1. K$_2$TeBrCl$_5$ [I4mm, no. 107], +2.4% uniaxial strain along [100], other dimensions held: B3PW91 computed band-gap energy 3.46 eV